{"compound": "SnFBr", "space_group": "C2/m", "method": "r²SCAN+rVV10", "lowest zone-center optical phonon frequency (negative if imaginary) [cm⁻¹]": 49.19}